{"formula": "cubic AlAgCs2F6", "sg": "#225", "xc": "hybrid DFT (HSE06)", "magnetic moment [μB per atom]": 0.00}